Calculated properties

crystal	symmetry	functional	result
orthorhombic Ir1 Sc3 Zn1	Cmcm	DFT (r2SCAN)	reflectance (450 nm) 35 %; reflectance (550 nm) 42 %; reflectance (633 nm) 54 %; reflectance (650 nm) 55 %
FeBr2Cl	Imm2	r2SCAN+U+rVV10 shifted to the HSE06 gap	refractive index at 589 nm (along a) 2.57; refractive index at 589 nm (along b) 2.31; refractive index at 589 nm (along c) 2.29
tetragonal Mg1 N1 Ni2 Rh1	P4/mmm	DFT (r2SCAN)	shear modulus 65.1 GPa; Young's modulus 176 GPa; Poisson ratio 0.35; density 7.41 g/cm³; hydrostatic bulk modulus 196 GPa; universal anisotropy index 0.34
monoclinic Co1 Te8 Ti4	C2/m	r2SCAN+rVV10	volume 24.8 Å³ per atom
orthorhombic Bi2 Hf1 S5	Cmcm	r2SCAN+rVV10	energy above hull 134 meV/atom; cohesive energy 4.22 eV/atom; density 5.61 g/cm³; formation energy with spin-orbit coupling -0.740 eV/atom
orthorhombic In3 Ti13	Amm2	DFT (r2SCAN)	mean Bader charge (Ti) 0.28 e; mean Bader charge (In) -1.20 e
cubic Ir6 Rh1 Sc1	Fm-3m	DFT (r2SCAN)	mean Bader charge (Sc) 1.63 e; mean Bader charge (Rh) 0.15 e; mean Bader charge (Ir) -0.30 e
monoclinic Rh3 Zn7	C2/m	DFT (r2SCAN)	calculated band gap 0.00 eV
trigonal Fe8 Hf1 Mo3	P3m1	DFT (r2SCAN)	plasma frequency 2.34 eV; rms Fermi velocity 2.16 ×10⁵ m/s; resistivity times mean free path 21.1 ×10⁻¹⁶ Ω m²; lowest plasma frequency 2.33 eV; highest plasma frequency 2.38 eV; resistivity times mean free path along best axis 20.0 ×10⁻¹⁶ Ω m²
layered perovskite dipotassium manganese tetrafluoride	-	r2SCAN+U	electron mass (in the ab plane) 0.54 m_e; electron mass (along c) 0.59 m_e
tetragonal Ac1 Eu1 S2	P4/mmm	r2SCAN+rVV10	mean interband ε2 from 800 to 2500 nm 9.3
monoclinic C10H22O4	P21/c	r2SCAN+rVV10	mean Bader charge (C) 0.21 e; mean Bader charge (H) 0.12 e; mean Bader charge (O) -1.20 e
Sc2S2IBr	Pmm2	r2SCAN+rVV10	hole density of states mass 0.86 m_e; effective density of valence states at 300 K 2e+19 per cm³; distance to the next valence band 0.28 eV
tetragonal Ge2 In1 Tb2	P4/mbm	DFT (r2SCAN)	energy of formation -0.83 eV per atom
orthorhombic Ni6 Rh1 Zn1	Fmmm	DFT (r2SCAN)	interband ε2 (0.5 eV) 110; interband ε2 (0.75 eV) 82; interband ε2 (1 eV) 57; interband ε2 (1.25 eV) 43; interband ε2 (1.5 eV) 30; interband ε2 (2 eV) 21
monoclinic Na2 Np1 O6 Pb1	P21/c	DFT (r2SCAN)	calculated least direct gap 1.40 eV; calculated band gap with spin-orbit coupling 1.25 eV